Relaxed structures from a DFT study of O3 adsorbed on Ru(0001) precovered with 1.3 dmbd per nm²

They can include metastable forms and reference structures, such as a clean host or a free molecule. Learned potentials proposed many of the starting structures, and made any amorphous part.

A slab (C12H20O3Ru100), relaxed in rev-vdW-DF2 with the first 50 atoms held:
135
Lattice="13.5531 0 0 -6.7765 11.7373 0 0 0 25" pbc="T T F"
Ru 0 1.565 6
Ru 2.711 1.565 6
Ru 5.421 1.565 6
Ru 8.132 1.565 6
Ru 10.842 1.565 6
Ru -1.355 3.912 6
Ru 1.355 3.912 6
Ru 4.066 3.912 6
Ru 6.777 3.912 6
Ru 9.487 3.912 6
Ru -2.711 6.26 6
Ru 0 6.26 6
Ru 2.711 6.26 6
Ru 5.421 6.26 6
Ru 8.132 6.26 6
Ru -4.066 8.607 6
Ru -1.355 8.607 6
Ru 1.355 8.607 6
Ru 4.066 8.607 6
Ru 6.776 8.607 6
Ru -5.421 10.955 6
Ru -2.711 10.955 6
Ru 0 10.955 6
Ru 2.711 10.955 6
Ru 5.421 10.955 6
Ru 1.355 0.782 8.138
Ru 4.066 0.782 8.138
Ru 6.777 0.782 8.138
Ru 9.487 0.782 8.138
Ru 12.198 0.782 8.138
Ru 0 3.13 8.138
Ru 2.711 3.13 8.138
Ru 5.421 3.13 8.138
Ru 8.132 3.13 8.138
Ru 10.843 3.13 8.138
Ru -1.355 5.477 8.138
Ru 1.355 5.477 8.138
Ru 4.066 5.477 8.138
Ru 6.777 5.477 8.138
Ru 9.487 5.477 8.138
Ru -2.711 7.825 8.138
Ru 0 7.825 8.138
Ru 2.711 7.825 8.138
Ru 5.421 7.825 8.138
Ru 8.132 7.825 8.138
Ru -4.066 10.172 8.138
Ru -1.355 10.172 8.138
Ru 1.355 10.172 8.138
Ru 4.066 10.172 8.138
Ru 6.777 10.172 8.138
Ru 8.133 1.566 10.238
Ru 8.131 6.258 10.235
Ru 0.002 1.567 10.275
Ru 2.714 1.576 10.289
Ru 5.426 1.563 10.272
Ru 10.83 1.56 10.277
Ru -1.343 3.906 10.268
Ru 1.359 3.918 10.268
Ru 4.063 3.905 10.281
Ru 6.765 3.908 10.273
Ru 9.501 3.917 10.284
Ru -2.715 6.258 10.289
Ru 0.013 6.268 10.27
Ru 2.708 6.255 10.283
Ru 5.427 6.267 10.277
Ru -4.072 8.605 10.278
Ru -1.347 8.605 10.256
Ru 1.344 8.595 10.287
Ru 4.061 8.61 10.254
Ru 6.789 8.6 10.276
Ru -2.703 10.949 10.288
Ru 5.419 10.946 10.267
Ru -5.415 10.95 10.261
Ru -0.005 10.959 10.284
Ru 2.715 10.961 10.279
Ru 1.386 0.726 12.321
Ru 4.067 0.779 12.341
Ru 12.236 0.796 12.347
Ru 5.373 3.143 12.333
Ru 8.121 3.13 12.326
Ru 6.75 5.44 12.344
Ru 4.081 5.499 12.327
Ru 9.537 5.495 12.345
Ru 2.717 7.824 12.333
Ru 1.397 10.144 12.325
Ru -4.094 10.209 12.324
Ru 4.034 10.152 12.333
Ru 6.78 10.204 12.344
Ru 6.756 0.747 12.359
Ru 9.453 0.76 12.433
Ru -0.008 3.077 12.37
Ru 2.8 3.085 12.405
Ru -1.443 5.442 12.399
Ru -2.778 7.824 12.379
Ru 5.425 7.846 12.429
Ru -1.358 10.256 12.397
Ru 10.867 3.106 12.471
Ru 1.393 5.521 12.452
Ru 0.043 7.834 12.453
Ru 8.163 7.782 12.456
O 1.413 3.836 13.581
O -0.106 6.197 13.636
O -1.44 8.684 13.582
C 8.248 1.666 14.061
C 7.901 6.347 14.132
C 5.625 9.287 14.126
C 11.935 2.144 14.208
H 8.017 2.804 14.191
H 7.046 5.574 14.241
H 12.163 1.018 14.284
H 6.474 10.058 14.255
H 7.401 1.111 14.529
C 9.593 1.322 14.512
C 10.561 2.474 14.541
C 7.503 7.691 14.52
C 6.019 7.939 14.51
H 8.806 5.93 14.614
H 4.712 9.697 14.6
H -0.822 2.695 14.73
H -2.538 4.399 15.443
H 5.283 6.106 15.434
H 4.102 7.428 15.386
H -4.147 8.184 15.439
H -5.309 9.525 15.438
H 2.285 11.153 15.403
H 9.295 3.937 15.541
C 5.169 7.197 15.52
C 8.339 8.434 15.542
C 9.751 0.255 15.575
C 10.325 3.553 15.579
H 4 11.595 15.599
H 5.46 7.489 16.547
H 9.539 0.68 16.575
H 10.485 3.138 16.592
H 8.014 8.162 16.565

A slab (C12H20O3Ru100), relaxed in rev-vdW-DF2 with the first 50 atoms held:
135
Lattice="13.5531 0 0 -6.7765 11.7373 0 0 0 25" pbc="T T F"
Ru 0 1.565 6
Ru 2.711 1.565 6
Ru 5.421 1.565 6
Ru 8.132 1.565 6
Ru 10.842 1.565 6
Ru -1.355 3.912 6
Ru 1.355 3.912 6
Ru 4.066 3.912 6
Ru 6.777 3.912 6
Ru 9.487 3.912 6
Ru -2.711 6.26 6
Ru 0 6.26 6
Ru 2.711 6.26 6
Ru 5.421 6.26 6
Ru 8.132 6.26 6
Ru -4.066 8.607 6
Ru -1.355 8.607 6
Ru 1.355 8.607 6
Ru 4.066 8.607 6
Ru 6.776 8.607 6
Ru -5.421 10.955 6
Ru -2.711 10.955 6
Ru 0 10.955 6
Ru 2.711 10.955 6
Ru 5.421 10.955 6
Ru 1.355 0.782 8.138
Ru 4.066 0.782 8.138
Ru 6.777 0.782 8.138
Ru 9.487 0.782 8.138
Ru 12.198 0.782 8.138
Ru 0 3.13 8.138
Ru 2.711 3.13 8.138
Ru 5.421 3.13 8.138
Ru 8.132 3.13 8.138
Ru 10.843 3.13 8.138
Ru -1.355 5.477 8.138
Ru 1.355 5.477 8.138
Ru 4.066 5.477 8.138
Ru 6.777 5.477 8.138
Ru 9.487 5.477 8.138
Ru -2.711 7.825 8.138
Ru 0 7.825 8.138
Ru 2.711 7.825 8.138
Ru 5.421 7.825 8.138
Ru 8.132 7.825 8.138
Ru -4.066 10.172 8.138
Ru -1.355 10.172 8.138
Ru 1.355 10.172 8.138
Ru 4.066 10.172 8.138
Ru 6.777 10.172 8.138
Ru -2.709 10.956 10.238
Ru -0.002 1.563 10.266
Ru 2.694 1.577 10.261
Ru 5.431 1.563 10.283
Ru 8.14 1.561 10.253
Ru 10.849 1.566 10.278
Ru -1.355 3.914 10.257
Ru 1.352 3.913 10.282
Ru 4.076 3.916 10.28
Ru 6.774 3.911 10.268
Ru 9.497 3.917 10.27
Ru -2.712 6.274 10.263
Ru 0.002 6.266 10.283
Ru 2.714 6.262 10.282
Ru 5.418 6.265 10.273
Ru 8.132 6.262 10.276
Ru -4.056 8.608 10.264
Ru -1.348 8.622 10.273
Ru 1.353 8.593 10.269
Ru 4.061 8.606 10.252
Ru 6.778 8.602 10.272
Ru 5.419 10.948 10.277
Ru -5.409 10.953 10.275
Ru -0.015 10.952 10.279
Ru 2.717 10.955 10.272
Ru 12.196 0.733 12.327
Ru 1.348 0.765 12.318
Ru 4.036 0.802 12.344
Ru 9.505 0.762 12.326
Ru 2.753 3.122 12.322
Ru 5.39 3.143 12.334
Ru 8.094 3.198 12.346
Ru 4.035 5.44 12.342
Ru -1.351 5.526 12.342
Ru -2.713 7.811 12.32
Ru 0.009 7.843 12.329
Ru 2.738 7.816 12.326
Ru -4.095 10.133 12.344
Ru 4.112 10.136 12.322
Ru 1.404 10.152 12.348
Ru 6.793 10.22 12.328
Ru 6.797 0.747 12.429
Ru 0.026 3.119 12.435
Ru 10.852 3.111 12.364
Ru 1.363 5.51 12.366
Ru 9.506 5.46 12.397
Ru 5.429 7.807 12.401
Ru 8.113 7.879 12.416
Ru 6.74 5.412 12.513
Ru -1.385 10.165 12.457
O 6.776 7.094 13.695
O 7.743 4.344 14.068
C -0.031 4.671 14.123
C -2.51 11.094 14.136
C 1.182 11.599 14.127
H 4.022 0.483 14.241
O 8.964 5.213 14.259
H 1.424 10.478 14.261
H -0.967 5.255 14.377
C 6.591 0.196 14.507
C 11.029 3.102 14.526
H 0.842 5.273 14.483
C -1.145 10.772 14.523
H 8.771 0.441 14.609
C 0.004 3.281 14.604
H -3.326 10.524 14.619
C -1.213 2.518 14.688
H 10.906 4.156 14.793
H 10.215 2.496 14.944
H 11.51 0.546 15.041
H -0.264 0.568 15.088
H 2.113 3.418 15.052
H 1.457 1.779 15.237
C 12.388 1.148 15.324
H 5.359 1.745 15.419
H 7.088 2.132 15.367
C 1.228 2.845 15.376
H -1.667 8.881 15.444
H 0.077 9.219 15.444
C 6.367 1.313 15.507
C -0.918 9.68 15.547
H 12.347 1.282 16.423
H 6.477 0.923 16.537
H 1.081 3.024 16.458
H -0.993 10.098 16.569

A slab (C12H20O3Ru100), relaxed in rev-vdW-DF2 with the first 50 atoms held:
135
Lattice="13.5531 0 0 -6.7765 11.7373 0 0 0 25" pbc="T T F"
Ru 0 1.565 6
Ru 2.711 1.565 6
Ru 5.421 1.565 6
Ru 8.132 1.565 6
Ru 10.842 1.565 6
Ru -1.355 3.912 6
Ru 1.355 3.912 6
Ru 4.066 3.912 6
Ru 6.777 3.912 6
Ru 9.487 3.912 6
Ru -2.711 6.26 6
Ru 0 6.26 6
Ru 2.711 6.26 6
Ru 5.421 6.26 6
Ru 8.132 6.26 6
Ru -4.066 8.607 6
Ru -1.355 8.607 6
Ru 1.355 8.607 6
Ru 4.066 8.607 6
Ru 6.776 8.607 6
Ru -5.421 10.955 6
Ru -2.711 10.955 6
Ru 0 10.955 6
Ru 2.711 10.955 6
Ru 5.421 10.955 6
Ru 1.355 0.782 8.138
Ru 4.066 0.782 8.138
Ru 6.777 0.782 8.138
Ru 9.487 0.782 8.138
Ru 12.198 0.782 8.138
Ru 0 3.13 8.138
Ru 2.711 3.13 8.138
Ru 5.421 3.13 8.138
Ru 8.132 3.13 8.138
Ru 10.843 3.13 8.138
Ru -1.355 5.477 8.138
Ru 1.355 5.477 8.138
Ru 4.066 5.477 8.138
Ru 6.777 5.477 8.138
Ru 9.487 5.477 8.138
Ru -2.711 7.825 8.138
Ru 0 7.825 8.138
Ru 2.711 7.825 8.138
Ru 5.421 7.825 8.138
Ru 8.132 7.825 8.138
Ru -4.066 10.172 8.138
Ru -1.355 10.172 8.138
Ru 1.355 10.172 8.138
Ru 4.066 10.172 8.138
Ru 6.777 10.172 8.138
Ru 2.713 1.552 10.245
Ru 9.484 3.919 10.231
Ru -0.006 6.257 10.235
Ru 5.424 6.265 10.239
Ru -4.062 8.611 10.24
Ru 0.004 1.561 10.269
Ru 5.412 1.552 10.289
Ru 8.142 1.56 10.275
Ru 10.843 1.57 10.294
Ru -1.361 3.924 10.3
Ru 1.36 3.918 10.318
Ru 4.065 3.913 10.284
Ru 6.773 3.905 10.264
Ru -2.711 6.256 10.28
Ru 2.709 6.253 10.283
Ru 8.139 6.27 10.284
Ru -1.338 8.605 10.289
Ru 1.341 8.599 10.292
Ru 4.078 8.614 10.279
Ru 6.769 8.589 10.275
Ru 2.709 10.949 10.256
Ru -5.413 10.971 10.289
Ru -2.702 10.964 10.289
Ru 0.009 10.958 10.264
Ru 5.406 10.962 10.271
Ru 6.756 0.775 12.33
Ru 5.467 3.117 12.317
Ru 8.096 3.123 12.326
Ru 6.762 5.471 12.326
Ru 9.538 5.506 12.343
Ru -2.744 7.838 12.316
Ru 2.737 7.873 12.322
Ru -4.043 10.144 12.325
Ru 1.329 10.136 12.333
Ru -1.335 10.175 12.342
Ru 4.039 10.17 12.328
Ru 6.799 10.165 12.336
Ru 4.151 0.75 12.405
Ru 1.386 0.769 12.418
Ru 12.208 0.768 12.379
Ru -0.021 3.149 12.376
Ru 2.748 3.232 12.408
Ru 1.426 5.432 12.402
Ru -1.395 5.458 12.393
Ru 4.034 5.472 12.353
Ru 5.397 7.816 12.447
Ru 0.002 7.913 12.413
Ru 9.539 0.763 12.459
Ru 10.793 3.176 12.462
Ru 8.136 7.855 12.463
O -0.003 1.598 13.63
O 2.82 1.621 13.585
O 0.016 6.265 13.553
C 9.416 3.716 14.114
C 5.593 6.362 14.103
H 8.299 3.423 14.206
H 6.451 5.588 14.212
C 7.895 9.283 14.152
H 7.04 10.056 14.244
C 10.598 0.176 14.341
H 11.674 0.387 14.49
C 10.313 2.658 14.546
C 5.995 7.701 14.518
C 7.482 7.941 14.533
C 9.697 1.284 14.557
H 9.538 4.712 14.584
H 4.694 5.925 14.587
H -4.765 9.71 14.645
H 3.544 10.938 14.766
H 8.117 0.027 15.343
H 7.667 1.739 15.254
H -4.181 7.362 15.433
H 4.093 8.228 15.419
C 8.501 1.051 15.46
H -1.298 2.312 15.473
H -1.823 4.007 15.479
H 5.332 9.502 15.542
C 11.379 2.968 15.573
H 8.091 6.13 15.576
C 8.293 7.212 15.583
C 5.167 8.415 15.566
H 8.802 1.188 16.517
H 10.964 2.829 16.59
H 8.03 7.588 16.59
H 5.444 8.059 16.577

A slab (C12H20O3Ru100), relaxed in rev-vdW-DF2 with the first 50 atoms held:
135
Lattice="13.5531 0 0 -6.7765 11.7373 0 0 0 25" pbc="T T F"
Ru 0 1.565 6
Ru 2.711 1.565 6
Ru 5.421 1.565 6
Ru 8.132 1.565 6
Ru 10.842 1.565 6
Ru -1.355 3.912 6
Ru 1.355 3.912 6
Ru 4.066 3.912 6
Ru 6.777 3.912 6
Ru 9.487 3.912 6
Ru -2.711 6.26 6
Ru 0 6.26 6
Ru 2.711 6.26 6
Ru 5.421 6.26 6
Ru 8.132 6.26 6
Ru -4.066 8.607 6
Ru -1.355 8.607 6
Ru 1.355 8.607 6
Ru 4.066 8.607 6
Ru 6.776 8.607 6
Ru -5.421 10.955 6
Ru -2.711 10.955 6
Ru 0 10.955 6
Ru 2.711 10.955 6
Ru 5.421 10.955 6
Ru 1.355 0.782 8.138
Ru 4.066 0.782 8.138
Ru 6.777 0.782 8.138
Ru 9.487 0.782 8.138
Ru 12.198 0.782 8.138
Ru 0 3.13 8.138
Ru 2.711 3.13 8.138
Ru 5.421 3.13 8.138
Ru 8.132 3.13 8.138
Ru 10.843 3.13 8.138
Ru -1.355 5.477 8.138
Ru 1.355 5.477 8.138
Ru 4.066 5.477 8.138
Ru 6.777 5.477 8.138
Ru 9.487 5.477 8.138
Ru -2.711 7.825 8.138
Ru 0 7.825 8.138
Ru 2.711 7.825 8.138
Ru 5.421 7.825 8.138
Ru 8.132 7.825 8.138
Ru -4.066 10.172 8.138
Ru -1.355 10.172 8.138
Ru 1.355 10.172 8.138
Ru 4.066 10.172 8.138
Ru 6.777 10.172 8.138
Ru 0.011 1.557 10.248
Ru 6.784 3.918 10.228
Ru -0.004 6.261 10.243
Ru 2.707 1.552 10.261
Ru 5.409 1.563 10.283
Ru 8.144 1.552 10.275
Ru 10.848 1.561 10.293
Ru -1.365 3.928 10.286
Ru 1.362 3.921 10.315
Ru 4.066 3.916 10.279
Ru 9.483 3.925 10.276
Ru -2.699 6.26 10.261
Ru 2.712 6.252 10.292
Ru 5.429 6.261 10.275
Ru 8.118 6.254 10.271
Ru -4.064 8.614 10.259
Ru -1.34 8.622 10.298
Ru 1.349 8.603 10.256
Ru 4.077 8.613 10.271
Ru 6.771 8.607 10.265
Ru 0.013 10.944 10.282
Ru -5.424 10.978 10.285
Ru -2.7 10.957 10.256
Ru 2.705 10.951 10.278
Ru 5.428 10.966 10.287
Ru 6.747 0.798 12.334
Ru 9.528 0.792 12.335
Ru 8.156 3.094 12.342
Ru 5.45 3.173 12.322
Ru 10.816 3.167 12.333
Ru 4.028 5.486 12.339
Ru 2.783 7.847 12.332
Ru 5.408 7.847 12.329
Ru -2.745 7.876 12.322
Ru 8.147 7.88 12.344
Ru 6.805 10.138 12.33
Ru -4.074 10.161 12.315
Ru 4.118 10.193 12.33
Ru 4.086 0.777 12.363
Ru 12.116 0.753 12.407
Ru -0.04 3.154 12.378
Ru 2.744 3.228 12.41
Ru -1.407 5.41 12.387
Ru 1.428 5.419 12.405
Ru 6.762 5.462 12.447
Ru 9.489 5.517 12.439
Ru -0.016 7.856 12.367
Ru 1.362 0.743 12.452
Ru 1.414 10.133 12.464
Ru -1.302 10.189 12.483
O -0.094 1.581 13.597
O 2.784 1.642 13.608
O -0.015 6.217 13.551
C 6.992 4.012 14.111
C 9.263 6.959 14.142
H 7.852 3.247 14.236
C -1.072 11.582 14.218
H 6.477 0.695 14.258
H 8.413 7.727 14.267
C 1.609 8.948 14.376
C 7.385 5.359 14.511
C 8.871 5.608 14.517
H 0.977 8.062 14.527
H 6.085 3.585 14.589
H -3.382 7.373 14.621
C 0.994 10.241 14.567
C -0.509 10.296 14.569
H 4.802 0.182 14.746
H 2.619 8.814 14.787
H 8.271 0.549 15.204
H 2.825 11.122 15.317
H 9.604 3.773 15.44
H -2.774 5.101 15.414
H 5.478 5.842 15.421
H 6.639 7.183 15.442
C 1.738 11.239 15.437
C 9.712 4.864 15.533
C 6.543 6.091 15.536
H -1.007 8.367 15.457
H -2.334 9.558 15.477
C -1.245 9.434 15.574
H 1.489 11.061 16.501
H 9.405 5.149 16.558
H 6.859 5.809 16.559
H -0.954 9.731 16.599

A slab (C12H20O3Ru100), relaxed in rev-vdW-DF2 with the first 50 atoms held:
135
Lattice="13.5531 0 0 -6.7765 11.7373 0 0 0 27.5" pbc="T T F"
Ru 0 1.565 6
Ru 2.711 1.565 6
Ru 5.421 1.565 6
Ru 8.132 1.565 6
Ru 10.842 1.565 6
Ru -1.355 3.912 6
Ru 1.355 3.912 6
Ru 4.066 3.912 6
Ru 6.777 3.912 6
Ru 9.487 3.912 6
Ru -2.711 6.26 6
Ru 0 6.26 6
Ru 2.711 6.26 6
Ru 5.421 6.26 6
Ru 8.132 6.26 6
Ru -4.066 8.607 6
Ru -1.355 8.607 6
Ru 1.355 8.607 6
Ru 4.066 8.607 6
Ru 6.776 8.607 6
Ru -5.421 10.955 6
Ru -2.711 10.955 6
Ru 0 10.955 6
Ru 2.711 10.955 6
Ru 5.421 10.955 6
Ru 1.355 0.782 8.138
Ru 4.066 0.782 8.138
Ru 6.777 0.782 8.138
Ru 9.487 0.782 8.138
Ru 12.198 0.782 8.138
Ru 0 3.13 8.138
Ru 2.711 3.13 8.138
Ru 5.421 3.13 8.138
Ru 8.132 3.13 8.138
Ru 10.843 3.13 8.138
Ru -1.355 5.477 8.138
Ru 1.355 5.477 8.138
Ru 4.066 5.477 8.138
Ru 6.777 5.477 8.138
Ru 9.487 5.477 8.138
Ru -2.711 7.825 8.138
Ru 0 7.825 8.138
Ru 2.711 7.825 8.138
Ru 5.421 7.825 8.138
Ru 8.132 7.825 8.138
Ru -4.066 10.172 8.138
Ru -1.355 10.172 8.138
Ru 1.355 10.172 8.138
Ru 4.066 10.172 8.138
Ru 6.777 10.172 8.138
Ru -0.001 10.952 10.236
Ru -0.004 1.569 10.272
Ru 2.705 1.567 10.253
Ru 5.429 1.557 10.282
Ru 8.128 1.566 10.273
Ru 10.848 1.566 10.279
Ru -1.354 3.913 10.272
Ru 1.349 3.915 10.284
Ru 4.06 3.92 10.273
Ru 6.789 3.915 10.284
Ru 9.49 3.914 10.285
Ru -2.716 6.266 10.273
Ru 0.005 6.258 10.275
Ru 2.71 6.263 10.268
Ru 5.428 6.263 10.264
Ru 8.127 6.266 10.277
Ru -4.068 8.607 10.274
Ru -1.359 8.595 10.275
Ru 1.357 8.61 10.282
Ru 4.077 8.599 10.279
Ru 6.772 8.605 10.265
Ru -5.414 10.971 10.274
Ru -2.711 10.96 10.292
Ru 2.707 10.954 10.285
Ru 5.414 10.962 10.27
Ru 1.338 0.814 12.333
Ru 9.523 0.799 12.338
Ru 12.202 0.785 12.339
Ru -0.006 3.129 12.34
Ru 8.167 3.135 12.334
Ru 10.839 3.133 12.341
Ru 2.69 3.152 12.34
Ru 5.406 3.163 12.34
Ru -1.36 5.481 12.337
Ru 1.365 5.483 12.34
Ru 4.026 5.497 12.318
Ru 9.515 5.456 12.333
Ru -2.669 7.805 12.331
Ru 0.004 7.783 12.335
Ru 2.691 7.83 12.33
Ru -4.068 10.191 12.349
Ru 4.041 10.192 12.327
Ru 6.794 10.225 12.341
Ru 6.804 0.764 12.434
Ru 6.787 5.443 12.35
Ru 5.388 7.83 12.421
Ru 8.136 7.85 12.409
Ru -1.364 10.139 12.352
Ru 1.386 10.168 12.355
Ru 4.077 0.807 12.455
C 4.32 2.246 14.148
C 8.006 9.309 14.13
C -0.175 11.049 14.1
H 5.178 3.015 14.246
H -1.037 10.282 14.232
H 7.111 9.984 14.328
C 6.218 0.656 14.515
C 4.732 0.91 14.537
H 7.072 5.167 14.481
H -4.651 9.818 14.546
H 3.429 2.668 14.648
C 6.522 7.318 14.611
C 7.859 7.914 14.553
C 5.312 8.078 14.604
H 0.732 10.614 14.572
H 5.348 9.142 14.856
H 4.431 7.57 15.007
H 5.392 5.523 15.06
C 6.428 5.884 15.067
H 9.081 6.234 15.233
H -3.625 7.787 15.16
H 8.131 1.133 15.414
H 6.972 2.483 15.432
C 8.962 7.315 15.398
H 2.846 0.379 15.467
C 7.068 1.39 15.529
C 3.923 0.191 15.596
H -2.685 10.841 15.573
H 6.812 5.779 16.099
H 8.754 7.475 16.473
H 4.221 0.56 16.595
H 6.743 1.135 16.554
O 5.71 3.887 17.973
O 5.422 1.871 18.86
O 5.621 3.143 19.044

A slab (C12H20O3Ru100), relaxed in rev-vdW-DF2 with the first 50 atoms held:
135
Lattice="13.5531 0 0 -6.7765 11.7373 0 0 0 27.5" pbc="T T F"
Ru 0 1.565 6
Ru 2.711 1.565 6
Ru 5.421 1.565 6
Ru 8.132 1.565 6
Ru 10.842 1.565 6
Ru -1.355 3.912 6
Ru 1.355 3.912 6
Ru 4.066 3.912 6
Ru 6.777 3.912 6
Ru 9.487 3.912 6
Ru -2.711 6.26 6
Ru 0 6.26 6
Ru 2.711 6.26 6
Ru 5.421 6.26 6
Ru 8.132 6.26 6
Ru -4.066 8.607 6
Ru -1.355 8.607 6
Ru 1.355 8.607 6
Ru 4.066 8.607 6
Ru 6.776 8.607 6
Ru -5.421 10.955 6
Ru -2.711 10.955 6
Ru 0 10.955 6
Ru 2.711 10.955 6
Ru 5.421 10.955 6
Ru 1.355 0.782 8.138
Ru 4.066 0.782 8.138
Ru 6.777 0.782 8.138
Ru 9.487 0.782 8.138
Ru 12.198 0.782 8.138
Ru 0 3.13 8.138
Ru 2.711 3.13 8.138
Ru 5.421 3.13 8.138
Ru 8.132 3.13 8.138
Ru 10.843 3.13 8.138
Ru -1.355 5.477 8.138
Ru 1.355 5.477 8.138
Ru 4.066 5.477 8.138
Ru 6.777 5.477 8.138
Ru 9.487 5.477 8.138
Ru -2.711 7.825 8.138
Ru 0 7.825 8.138
Ru 2.711 7.825 8.138
Ru 5.421 7.825 8.138
Ru 8.132 7.825 8.138
Ru -4.066 10.172 8.138
Ru -1.355 10.172 8.138
Ru 1.355 10.172 8.138
Ru 4.066 10.172 8.138
Ru 6.777 10.172 8.138
Ru -0.002 10.952 10.237
Ru -0.005 1.57 10.272
Ru 2.704 1.567 10.252
Ru 5.43 1.558 10.282
Ru 8.128 1.567 10.274
Ru 10.847 1.566 10.278
Ru -1.354 3.914 10.272
Ru 1.35 3.915 10.284
Ru 4.06 3.921 10.273
Ru 6.788 3.914 10.284
Ru 9.489 3.915 10.285
Ru -2.716 6.266 10.274
Ru 0.005 6.258 10.275
Ru 2.711 6.263 10.268
Ru 5.427 6.263 10.263
Ru 8.128 6.267 10.275
Ru -4.069 8.608 10.276
Ru -1.359 8.595 10.274
Ru 1.356 8.61 10.282
Ru 4.077 8.599 10.279
Ru 6.771 8.607 10.264
Ru -5.415 10.972 10.273
Ru -2.711 10.959 10.289
Ru 2.707 10.955 10.285
Ru 5.413 10.963 10.27
Ru 1.335 0.817 12.332
Ru 9.522 0.799 12.338
Ru 12.201 0.786 12.339
Ru -0.007 3.129 12.34
Ru 8.168 3.135 12.334
Ru 10.838 3.134 12.341
Ru 2.69 3.153 12.34
Ru 5.405 3.165 12.342
Ru 6.788 5.441 12.347
Ru -1.36 5.481 12.338
Ru 1.365 5.482 12.34
Ru 4.028 5.498 12.319
Ru 9.514 5.456 12.334
Ru -2.669 7.805 12.331
Ru 0.005 7.782 12.335
Ru 2.69 7.83 12.33
Ru -4.071 10.192 12.348
Ru 4.04 10.193 12.326
Ru 6.797 10.229 12.34
Ru 4.077 0.804 12.447
Ru 6.803 0.762 12.438
Ru 5.391 7.834 12.417
Ru 8.136 7.847 12.409
Ru -1.364 10.138 12.35
Ru 1.385 10.169 12.355
C 4.312 2.237 14.145
C 8.027 9.334 14.125
C -0.186 11.036 14.099
H 5.171 3.004 14.246
H -1.048 10.268 14.231
H 7.132 10.002 14.336
C 6.202 0.641 14.516
C 4.718 0.896 14.53
H 7.101 5.182 14.508
H -4.629 9.847 14.536
H 3.416 2.659 14.638
C 6.566 7.337 14.62
C 7.896 7.937 14.554
C 5.348 8.088 14.594
H 0.716 10.599 14.58
H 5.375 9.153 14.844
H 4.469 7.578 14.997
H 5.438 5.553 15.108
C 6.476 5.908 15.097
H -3.578 7.828 15.132
H 9.137 6.271 15.239
H 2.822 0.374 15.441
H 8.112 1.129 15.42
C 9.014 7.354 15.389
C 7.044 1.358 15.549
H 6.926 2.45 15.483
H -2.726 10.813 15.527
C 3.895 0.164 15.567
H 6.883 5.828 16.122
H 8.827 7.534 16.465
H 4.202 0.481 16.581
H 6.735 1.041 16.563
O -1.96 9.906 18.366
O 5.614 0.2 18.78
O -1.529 10.771 19.237
